First-principles data

Crystal & Case & Functional & Remark & Effective coordination number in cation layer 1 (counted from the surface, mean of both faces) & Effective coordination number in cation layer 2 (counted from the surface, mean of both faces) & Effective coordination number in cation layer 3 (counted from the surface, mean of both faces) \\
\hline
vacuum-separated ZrO2 (100) slab containing 6 cation layers and constructed from the monoclinic structure (space group P21/c) & adsorbate-free & r2SCAN+rVV10 & not checked against measurements & 5.2 & 6.7 & 6.7 \\